Simulation summary

crystal & case & theory & remark & result \\
\hline
5-atom aluminum nucleus on the clean GaN(10-10) surface & most favorable adsorption geometry found, cluster unreacted with the surface & r²SCAN+rVV10 & this method missed its lab check; the intact adatom is only metastable & energy gain per atom on clustering of isolated adatoms (positive if clustering is favourable) 0.65 eV \\
C2/m β-Ga2O3 as a free-standing (100) film of 6 cation layers & indexed on a 12.2 × 3.0 × 5.8 Å cell, 2×1 cell, bare, doped with 2 N for O and 1 O vacancy per 35 Å² cell, dopants in the middle layers & one-shot HSE06 on r²SCAN+rVV10 orbitals and geometries & not checked against measurements; the k-mesh can miss a band edge & higher of the two faces' vacuum levels minus the valence band edge energy 7.45 eV; ionization energy of the surface with the lower vacuum level 6.19 eV; electron affinity of the surface with the higher vacuum level 5.29 eV; electron affinity of the surface with the lower vacuum level 4.03 eV; calculated E_g (counting any surface states) 2.16 eV \\